Simulation summary

With r2SCAN+rVV10, we obtain for amorphous Zn75W20Mg5 oxide (remark: a learned potential made the glass) a mass density of 5.833 g/cm3, a Young's modulus (Y) of 66.2 GPa, an avg. CN of cations of 4.42, an average bond length of 1.952 Å and a formation energy relative to the pure elements of -1.83 eV atom⁻¹.
With r2SCAN with HSE06's shift, we obtain for glassy 70.1ZnO–26.8GeO₂–3.1In₂O₃ (mol%) (remark: a learned potential made the glass) an index of refraction (n) for 633 nm light of 1.922.
With r2SCAN with HSE06's shift, we obtain for amorphous B50Si50 oxynitride with 8% N (remark: a learned potential made the glass) a calculated optical band gap (Tauc) of 6.50 eV and an index of refraction (n) for 633 nm light of 1.503.
With r2SCAN with HSE06's shift, we obtain for glassy Sb₂₂Ge₂₁Te₂₉Se₂₈ (remark: a learned potential made the glass) an index of refraction (n) for 1550 nm light of 4.103.
Calculations on glassy Ge₄₀As₁₈S₄₂ with r2SCAN+D3 (remark: a learned potential made the glass) yield an energy of formation (E_form) of -0.113 eV atom⁻¹.
With r2SCAN, we obtain for melt-quenched amorphous Co₇₆B₁₅Y₉ (remark: a learned potential made the glass) a mass density of 7.756 g/cm3, a ⟨CN⟩ of 11.9, an average bond length of 2.522 Å and a formation energy relative to the pure elements of -0.00123 eV atom⁻¹.
With a learned potential, we obtain for amorphous Al40.5Mg36Si13.5Ti10 oxide a mass density of 2.877 g/cm3, an atomic density of 82.40 atoms/nm³ and a cation coordination number (average) of 4.531.
With r2SCAN with HSE06's shift, we obtain for glassy As₅₀Sb₇Te₄₃ (remark: a learned potential made the glass; this method failed a lab check: Tauc gap, between like materials) a calculated optical band gap (Tauc) of 0.547 eV.
With r2SCAN+rVV10, we obtain for glassy C₆₃Si₃₂H₅ (density 2.462 g/cm³) (remark: a learned potential made the glass) a Young's modulus (Y) of 207 GPa, an average bond length of 1.790 Å, a formation energy relative to the pure elements of 0.427 eV atom⁻¹ and a pressure P of -0.98 GPa.
Calculations on glassy 51ZrO₂–32TiO₂–17HfO₂ (mol%) with r2SCAN+rVV10 (remark: a learned potential made the glass) yield a mass density of 5.707 g/cm3, a Young's modulus (Y) of 135 GPa, an avg. CN of cations of 6.33, an average bond length of 2.078 Å and a formation energy relative to the pure elements of -3.56 eV atom⁻¹.
Calculations on glassy B₀.₄₃Al₀.₃₃Si₀.₂₄O₀.₆₄₈N₀.₆₄₈ with r2SCAN+rVV10 (remark: a learned potential made the glass) yield a mass density of 2.592 g/cm3, a Young's modulus (Y) of 138 GPa, an avg. CN of cations of 3.64, an average bond length of 1.661 Å and a formation energy relative to the pure elements of -1.90 eV atom⁻¹.
With r2SCAN+rVV10, we obtain for glassy Ge₅₀Sb₂₀Te₃₀ (remark: a learned potential made the glass) a mass density of 5.566 g/cm3, a Young's modulus (Y) of 36.6 GPa, a ⟨CN⟩ of 3.27, an average bond length of 2.653 Å and a formation energy relative to the pure elements of 0.109 eV atom⁻¹.
With r2SCAN, we obtain for glassy H₄₂N₂₇Si₂₀C₁₁ (density 2.480 g/cm³) (remark: a learned potential made the glass) a static relative permittivity of 6.45.
With r2SCAN, we obtain for amorphous Ti87Bi13 oxide (remark: a learned potential made the glass) a static relative permittivity of 33.8.
Calculations on glassy 26.7La₂O₃–51.9HfO₂–21.5Nb₂O₅ (mol%) with r2SCAN with HSE06's shift (remark: a learned potential made the glass) yield a calculated optical band gap (Tauc) of 4.63 eV and an index of refraction (n) for 633 nm light of 2.088.
With r2SCAN, we obtain for glassy 70.1SiO₂–19.5Na₂O–10.4B₂O₃ (mol%) (remark: a learned potential made the glass) a static relative permittivity of 5.19.
With r2SCAN+rVV10, we obtain for amorphous La60Ta40 oxide (remark: a learned potential made the glass) a mass density of 6.995 g/cm3, a Young's modulus (Y) of 86.2 GPa, an avg. CN of cations of 6.65, an average bond length of 2.326 Å and a formation energy relative to the pure elements of -3.51 eV atom⁻¹.
With r2SCAN+rVV10, we obtain for glassy Sb₃₇Si₁₉As₁₃Te₃₁ (remark: a learned potential made the glass) a mass density of 5.319 g/cm3, a Young's modulus (Y) of 28.8 GPa, a ⟨CN⟩ of 2.94, an average bond length of 2.688 Å and a formation energy relative to the pure elements of 0.0646 eV atom⁻¹.
Calculations on glassy 58.7ZrO₂–32.6TiO₂–8.7Nb₂O₅ (mol%) with r2SCAN (remark: a learned potential made the glass) yield a static relative permittivity of 27.1.
Calculations on glassy C₉₀B₅N₅ (density 2.846 g/cm³) with r2SCAN+rVV10 (remark: a learned potential made the glass) yield a Young's modulus (Y) of 538 GPa, a ⟨CN⟩ of 3.55, an average bond length of 1.519 Å, a formation energy relative to the pure elements of 0.562 eV atom⁻¹ and a pressure P of 2.9 GPa.
Calculations on glassy Sb₄₅Ge₂₅Se₃₀ with r2SCAN with HSE06's shift (remark: a learned potential made the glass) yield an index of refraction (n) for 1550 nm light of 4.839.
With r2SCAN with HSE06's shift, we obtain for glassy Si₀.₆₄B₀.₃₆O₁.₄₆₃N₀.₂₃₈ (remark: a learned potential made the glass) a calculated optical band gap (Tauc) of 6.29 eV and an index of refraction (n) for 633 nm light of 1.516.
With r2SCAN with HSE06's shift, we obtain for glassy Ge₁₀Te₇₅Se₁₅ (remark: a learned potential made the glass) an index of refraction (n) for 1550 nm light of 4.497.
With r2SCAN+rVV10, we obtain for glassy C (density 2.554 g/cm³) (remark: a learned potential made the glass) a Young's modulus (Y) of 405 GPa, a ⟨CN⟩ of 3.17, an average bond length of 1.452 Å, a formation energy relative to the pure elements of 0.567 eV atom⁻¹ and a pressure P of 2.3 GPa.